tetragonal lead(II) titanate (#99), neutral Ti vacancy (VTi), 30-atom cell; DFT-PBEsol; largest displacement magnitude among host-lattice atoms: 1.277 angstrom
trigonal Se (P3121), neutral H interstitial, under +3% of biaxial strain in the (0001) plane, 27-atom cell; rVV10; largest displacement magnitude among host-lattice atoms: 0.502 angstrom